Computed values

Within PET-MAD-S 1.6 (machine-learned potential), B5N3P2 (Imm2) is found to have a Θ_D (elastic) of 1350 K.

Al2CaTe4 (No. 125) was studied in DFT (PBEsol), where its Θ_D (elastic) equals 202.2 K.

Within PBE0, Ag3Br3INa (No. 123) is found to have a Θ_D (elastic) of 153.2 K.

Cs2SeN2 (R-3m) was studied in AM05, where its Θ_D (elastic) equals 150.4 K.

Rh5Pb3 (Cmmm) was studied in DFT (PBEsol), where its Θ_D (elastic) equals 272.2 K.

Within PET-OMat-S (machine-learned potential), CGe3Si2Sn2 (No. 25) is found to have a Θ_D (elastic) of 312.4 K.

Within DFT (PBEsol), BeCd2SeTe2 (No. 156) is found to have a Θ_D (elastic) of 197.3 K.

Within DFT (PBEsol), CoRhTaZn (No. 119) is found to have a Θ_D (elastic) of 368.9 K.

Within PBEsol+D3(BJ), As3CsMg4 (No. 123) is found to have a Θ_D (elastic) of 286.1 K.

Within DFT (PBEsol), VW3 (No. 123) is found to have a Θ_D (elastic) of 384.6 K.

AgCu (No. 187) was studied in DFT (PBEsol), where its Θ_D (elastic) equals 283.0 K.

Within DFT (PBEsol), As3La3LuSb3Y2 (No. 8) is found to have a Θ_D (elastic) of 260.7 K.

Within DFT (PBEsol), ordered In0.75Ga0.25P0.75Sb0.25 (No. 25) is found to have a Θ_D (elastic) of 277.0 K.

ordered SrS0.25Se0.75 (No. 123) was studied in r2SCAN meta-GGA, where its Θ_D (elastic) equals 285.9 K.

ordered Mg0.5Hg0.5O (No. 15) was studied in AM05, where its Θ_D (elastic) equals 292.2 K.

InMnSn (P4/nmm) was studied in DFT (PBEsol), where its Θ_D (elastic) equals 267.6 K.

NbO5Sb (No. 85) was studied in DFT (PBEsol), where its Θ_D (elastic) equals 375.0 K.

FrHNi (No. 63) was studied in DFT (PBEsol), where its Θ_D (elastic) equals 123.5 K.

Hf2SnNbO8 (Cmm2) was studied in DFT (PBEsol), where its Θ_D (elastic) equals 490.3 K.

Within r2SCAN meta-GGA, RuTa3 (No. 123) is found to have a Θ_D (elastic) of 323.1 K.

Within DFT (PBEsol), Ba2O2SeTeZn2 (No. 156) is found to have a Θ_D (elastic) of 238.4 K.

Within MACE-MPA-0 (machine-learned potential), Ni2CuAl (Pmmm) is found to have a Θ_D (elastic) of 403.7 K.

Within DFT (PBEsol), FeKLu2O6 (No. 148) is found to have a Θ_D (elastic) of 365.2 K.

TiSSe (Pnma) was studied in DFT (PBEsol), where its Θ_D (elastic) equals 233.6 K.